Computed values

- In2AlGaPAs3 (Cm): DFT (LDA) (remark: doubtful: it includes the strain energy of another functional's geometry) mixing energy relative to In2Al2PAs3 and In2Ga2PAs3 in the Fmm2 structure 1.339 meV/atom